Calculated properties

Crystal	Space group	Case	Method	Remark	ΔE_sub [eV]
Pd2CuAl4	P4/mmm	In substituting for Al, 1 in 16	r²SCAN	-	0.76
silica	P1	selenium atom occupying an oxygen lattice site (site 8 of 8), 1/40 substitution	MACE-MPA-0 (machine-learned potential)	-	4.66
cadmium stannate	Pbam	lead atom occupying a cadmium lattice site, 1/8 substitution	LDA	doubtful: it includes the strain energy of another functional's geometry	0.52
Hf5Zr2N2	C2/m	O substituting for N, 1 in 8	HSE06	doubtful: it includes the strain energy of another functional's geometry	-1.57
Pb5SnSSe5	P1	Sb substituting for Pb (site 4 of 5), 1 in 15	HSE06	doubtful	1.39
double perovskite WFeBa₂O₆	Fm3̄m	bismuth atom occupying an iron lattice site, 1/4 substitution	r²SCAN	doubtful: the run may have ended in a false, metastable or unconverged electronic or spin state	3.28
PdTa	P4/nmm	calcium atom occupying a palladium lattice site, 1/16 substitution	HSE06	-	3.81
Y2Zn4GaAl3	P-4m2	Cd substituting for Ga, 1 in 4	PBEsol	-	0.46